Calculated properties

At the band alignment in G0W0 (on r2SCAN's bands) level, a BiSbTe3(0001) slab (space group R3m) shows an ionisation energy by G0W0 of 5.42 eV and an electron affinity by G0W0 at the most stable face of 4.77 eV.
At the r2SCAN+rVV10 level, Cu2BeGeTe4 (space group I-4) shows an energy of the cheapest swap of two unlike atoms of 0.32 eV.